{"compound": "BaAlGaSe4", "space_group": "Ama2", "method": "DFT-PBEsol", "remark": "without LO-TO splitting", "highest-frequency Γ mode without LO–TO splitting [cm^-1]": 384}
{"compound": "SnPt3Ge2", "space_group": "P6/mmm", "system": "on the lattice of SnCo3Ge2", "method": "DFT-PBEsol", "remark": "without LO-TO splitting", "highest-frequency Γ mode without LO–TO splitting [cm^-1]": 377}
{"compound": "AuAgIn3Sn", "space_group": "Pmm2, #25", "system": "P = 4.5 GPa", "method": "DFT (r2SCAN)", "remark": "without LO-TO splitting", "highest-frequency Γ mode without LO–TO splitting [cm^-1]": 168}
{"compound": "In2GaAl2Sb5", "space_group": "R3m, #160", "method": "PET-MAD-S 1.6 (machine-learned potential)", "remark": "without LO-TO splitting", "highest-frequency Γ mode without LO–TO splitting [cm^-1]": 317}